CdZn3Sb8 (space group P21), temperature: 600, bands: hse06, doping: 19
functional: Boltzmann transport with scattering in proportion to the density of states (r²SCAN's bands fitted to HSE06's, with spin-orbit coupling)
S (n_e = 10¹⁹ cm⁻³, T = 600 K, τ⁻¹ ∝ DOS): -442 μV/K
thermopower at 600 K for 10¹⁹ cm⁻³ hole doping with a scattering rate proportional to the density of states: 246 μV/K

TaRe5Te8 (space group P1), temperature: 600, bands: hse06, doping: 19
functional: Boltzmann transport with scattering in proportion to the density of states (r²SCAN's bands fitted to HSE06's, without spin-orbit coupling)
S (n_e = 10¹⁹ cm⁻³, T = 600 K, τ⁻¹ ∝ DOS): -412 μV/K
thermopower at 600 K for 10¹⁹ cm⁻³ hole doping with a scattering rate proportional to the density of states: 370 μV/K